Simulation summary

* Pd2Au2Cu intermetallic [C2/m, No. 12], (110) surface, d_slab = 14.1 Å: optB88-vdW (remark: doubtful: it includes the strain energy of another functional's geometry) specific surface energy 1.62 J m-2